Simulation summary

[rev-vdW-DF2//r2SCAN+rVV10] Ge(111) with one H on every top Ge atom after H→Br exchange of 7.2 per nm², removal of one surface atom as GeBr4(g), 1.25 nm^2 surface supercell (remark: not checked against measurements; an upper bound): removal energy at the easiest site found, with any ligands taken from the surface = 3.98 eV